First-principles data

compound & space group & system & method & average volume per atom [A^3/atom] \\
\hline
SnGeSi & Pmm2 & +1.5% uniaxial deformation along [001] & DFT (PBEsol) & 25.5 \\
ordered Cd$_{0.8}$Zn$_{0.2}$Te & Cm & (001) biaxial strain, ε = -1.5% & MACE-MPA-0 (machine-learned potential) & 34.8 \\